When a Ga atom (bonded to 5 O; 3.91 Å from the defect) at an O vacancy holding one H (charge +1; as H on metal; the missing O was bonded to 3 In and 1 Zn; nearest metals Zn at 1.8 Å, In at 2.2 Å, In at 2.3 Å, In at 2.5 Å and Zn at 3.0 Å) in amorphous InGaZnO4 is calculated with r2SCAN (remark: not checked against measurements; a learned potential made the glass; without the cell's charged background, about 0.2 eV higher per unit of positive charge; with the core hole its sign may differ), the initial-state Ga 1s binding energy relative to the average for gallium in the defect-free film is 0.26 eV and the initial-state chemical shift of the Ga 1s XPS binding energy from the same atom's defect-free value is 0.20 eV.
When a Ga atom (bonded to 5 O; 3.84 Å from the defect) at an O vacancy holding one H (charge +1; as H on metal; the missing O was bonded to 1 Ga and 3 Zn; nearest metals Ga at 1.7 Å, Zn at 2.1 Å, Zn at 2.1 Å, Zn at 2.3 Å and Ga at 3.0 Å) in amorphous InGaZnO_x (In/Ga/Zn molar ratio 1/3/2) is calculated with r2SCAN (remark: not checked against measurements; a learned potential made the glass; without the cell's charged background, about 0.2 eV higher per unit of positive charge; with the core hole its sign may differ), the initial-state Ga 1s binding energy relative to the average for gallium in the defect-free film is 0.09 eV and the initial-state chemical shift of the Ga 1s XPS binding energy from the same atom's defect-free value is 0.12 eV.
We ran r2SCAN on a Ga atom (bonded to 5 O; 3.90 Å from the defect) at an O vacancy (charge 0; the missing O was bonded to 1 In and 2 Ga; nearest metals Ga at 1.3 Å, Ga at 1.7 Å, In at 2.5 Å, Ga at 3.1 Å and Ga at 3.4 Å) in amorphous InGaZnO_x (In/Ga/Zn molar ratio 1/4/1) (remark: not checked against measurements; a learned potential made the glass; with the core hole its sign may differ) and found that its initial-state Ga 1s binding energy relative to the average for gallium in the defect-free film is -0.02 eV and its initial-state chemical shift of the Ga 1s XPS binding energy from the same atom's defect-free value is 0.13 eV.
We ran r2SCAN on a Ga atom (bonded to 4 O; 3.80 Å from the defect) at an O vacancy holding one H (charge +1; as H on metal; the missing O was bonded to 3 Ga; nearest metals Ga at 1.7 Å, Ga at 2.0 Å, Ga at 2.0 Å, Ga at 2.9 Å and Ga at 3.1 Å) in amorphous Ga2O3 (remark: not checked against measurements; a learned potential made the glass; without the cell's charged background, about 0.2 eV higher per unit of positive charge; with the core hole its sign may differ) and found that its initial-state Ga 1s binding energy relative to the average for gallium in the defect-free film is 0.25 eV and its initial-state chemical shift of the Ga 1s XPS binding energy from the same atom's defect-free value is 0.13 eV.
When a Ga atom (with a share of the trapped electrons; neighbours O at 1.90, 1.95 and 2.02 Å; nearest metal Ga at 2.48 Å; 2.84 Å from the defect) at interstitial H (charge -1; as a hydroxyl; nearest metals Ga at 2.5 Å, Ga at 2.6 Å, Ga at 2.6 Å, Ga at 2.7 Å and Ga at 2.8 Å) in amorphous Ga-Zn oxide (Ga:Zn = 5:1) is calculated with r2SCAN (remark: not checked against measurements; a learned potential made the glass; metals trap two of the electrons, and in HSE06 such forms are almost never as stable as charge +1; without the cell's charged background, about 0.2 eV higher per unit of positive charge; with the core hole its sign may differ), the initial-state Ga 1s binding energy relative to the average for gallium in the defect-free film is -0.14 eV and the initial-state chemical shift of the Ga 1s XPS binding energy from the same atom's defect-free value is -0.41 eV.
We ran r2SCAN on a Ga atom (neighbours O at 1.81, 1.86 and 1.88 Å; H at 1.60 Å; nearest metal Zn at 3.06 Å; 1.6 Å from the defect) at an O vacancy holding one H (charge +1; as H on metal; the missing O was bonded to 2 In, 1 Ga and 1 Zn; nearest metals Ga at 1.8 Å, In at 2.1 Å, Zn at 2.5 Å, In at 2.5 Å and In at 3.6 Å) in amorphous InGaZnO_x (In/Ga/Zn molar ratio 2/3/1) (remark: not checked against measurements; a learned potential made the glass; without the cell's charged background, about 0.2 eV higher per unit of positive charge; with the core hole its sign may differ) and found that its initial-state Ga 1s binding energy relative to the average for gallium in the defect-free film is 0.31 eV and its initial-state chemical shift of the Ga 1s XPS binding energy from the same atom's defect-free value is 0.48 eV.
We ran r2SCAN on a Ga atom (bonded to 4 O; 2.33 Å from the defect) at interstitial H (charge -1; as a hydroxyl; nearest metals Ga at 2.3 Å, In at 2.7 Å, In at 2.7 Å, Zn at 3.1 Å and In at 3.2 Å) in amorphous In-Ga-Zn oxide (In:Ga:Zn = 3:1:2) (remark: not checked against measurements; a learned potential made the glass; metals trap two of the electrons, and in HSE06 such forms are almost never as stable as charge +1; includes a lasting rearrangement of the glass; without the cell's charged background, about 0.2 eV higher per unit of positive charge; with the core hole its sign may differ) and found that its initial-state Ga 1s binding energy relative to the average for gallium in the defect-free film is -0.19 eV and its initial-state chemical shift of the Ga 1s XPS binding energy from the same atom's defect-free value is 0.05 eV.
We ran r2SCAN on a Ga atom (bonded to 4 O; 2.72 Å from the defect) at an O vacancy holding one H (charge +1; as H on metal; the missing O was bonded to 2 Ga and 1 Zn; nearest metals Ga at 1.8 Å, Zn at 1.9 Å, Ga at 2.6 Å, Ga at 2.7 Å and Ga at 3.7 Å) in amorphous InGaZnO_x (In/Ga/Zn molar ratio 2/1/1) (remark: not checked against measurements; a learned potential made the glass; without the cell's charged background, about 0.2 eV higher per unit of positive charge; with the core hole its sign may differ) and found that its initial-state Ga 1s binding energy relative to the average for gallium in the defect-free film is 0.06 eV and its initial-state chemical shift of the Ga 1s XPS binding energy from the same atom's defect-free value is 0.04 eV.
We ran r2SCAN on a Ga atom (bonded to 6 O; 3.77 Å from the defect) at interstitial H (charge -1; as a hydroxyl; nearest metals Ga at 2.3 Å, In at 2.6 Å, Ga at 2.7 Å, In at 3.0 Å and Ga at 3.5 Å) in amorphous indium-gallium oxide (2:1 In:Ga) (remark: not checked against measurements; a learned potential made the glass; it may ionize in a larger cell; metals trap two of the electrons, and in HSE06 such forms are almost never as stable as charge +1; includes a lasting rearrangement of the glass; without the cell's charged background, about 0.2 eV higher per unit of positive charge; with the core hole its sign may differ) and found that its initial-state Ga 1s binding energy relative to the average for gallium in the defect-free film is -0.01 eV and its initial-state chemical shift of the Ga 1s XPS binding energy from the same atom's defect-free value is 0.04 eV.